First-principles data

PdCu4Bi (F-43m) / SCAN / mean atomic volume 14 Å3/atom
Eu2FeH6 (Fm-3m), biaxially strained by -0.5% in the (001) plane / MACE-MPA-0 (machine-learned potential) / mean atomic volume 10 Å3/atom
Ta2V2WMn (P4mm) / r²SCAN (remark: without LO-TO splitting) / top zone-centre optical mode 317 cm⁻¹
Ca2MgTe3 (Cmcm) / HSE06 / computed band-gap energy 2.7 eV
Ir2AgAuSn8 (I4/mmm) / r²SCAN+SOC / density of electronic states g(E) within roughly 0.4 eV on either side of the Fermi level 0.393 states/eV per atom / formation energy referenced to the P4/mmm phases of IrAuSn4 and IrAgSn4 1.348 meV per atom
NbWRuC3 (Amm2) / PET-MAD-S 1.6 (machine-learned potential) / incompressibility 271 GPa
ordered Mg0.5Zn0.5Se (R3m) / PBEsol+U / reciprocal of the direction-averaged inverse hole effective mass 0.365 m_0
Y2TiNbGe2 (P-4m2) / HISS / mean atomic volume 21 Å3/atom